Computed values

r²SCAN predicts that a Ni dopant on a Fe site (NiFe) in tetragonal lanthanum chromium iron phosphide LaCrFeP₂ (I4̄m2) (substituted fraction x = 1/5) has a density of states within about 0.4 eV of the Fermi energy of 0.492 states/eV per atom, a spin polarization around the Fermi energy of -6.55 %, a total magnetization of the cell of 16.98 μ_B and a maximum local spin moment of 2.018 μ_B.